CsCl-type YCu (110) surface, 14.7 Å film by MACE-MPA-0 (machine-learned potential) => surface energy 1.0 J/m2
Ag (111) surface (Fm-3m), 4.8 Å film by DFT-PBE => surface energy 0.7 J/m2; vs measured: Ag (Fm-3m): mean surface energy 1.086 J/m²
Hg2STe (R3m), (11-20) surface, 6.6 Å film by MACE-MPA-0 (machine-learned potential) => surface energy 0.1 J/m2
TiMoN2 (11-20) surface (P-6m2), 7.1 Å film by DFT-PBE (remark: doubtful: it includes the strain energy of another functional's geometry) => surface energy 2.6 J/m2
NbReSi (10-10) surface (P-62m), 6.0 Å film by MACE-MPA-0 (machine-learned potential) => surface energy 2.6 J/m2
CaAgP (10-10) surface (P-62m), 18.0 Å film by RPBE (remark: doubtful: it includes the strain energy of another functional's geometry) => surface energy 0.8 J/m2
wurtzite ZnSe (11-20) surface (P63mc), 7.9 Å film by PET-OMat-S (machine-learned potential) => surface energy 0.3 J/m2; vs measured: ZnSe (F-43m): surface energy 0.6 J/m² ((110) face, fracture energy, fracture experiments)
TaNbSe8 (100) surface (P422), 11.8 Å film by SevenNet-l3i5 (machine-learned potential) => surface energy -0.1 J/m2
MgHg4Te5 (I-4m2), (100) surface, 4.6 Å film by DFT-PBEsol => surface energy 0.2 J/m2
Zn4S3Se (11-20) surface (P3m1), 9.6 Å film by revPBE (remark: doubtful: it includes the strain energy of another functional's geometry) => surface energy 0.3 J/m2
ThCr2Si2-type BaZn2P2 (100) surface, 4.0 Å film by DFT-PBEsol => surface energy 0.7 J/m2
HfSiO4 (Cmmm), (010) surface, 13.1 Å film by DFT-PBE => surface energy 1.1 J/m2
Li2AgPd (Fm-3m), (110) surface, 6.3 Å film by DFT (LDA) => surface energy 1.1 J/m2
TiCrSb2 (11-20) surface (P-3m1), 6.1 Å film by DFT-PBE (remark: doubtful: it includes the strain energy of another functional's geometry) => surface energy 1.2 J/m2
Ti2CoNiSi2 (100) surface (Pmn21), 7.3 Å film by DFT-PBE => surface energy 2.5 J/m2
cubic BaCl2 (Fm-3m), (110) surface, 15.5 Å film by DFT-PBE => surface energy 0.2 J/m2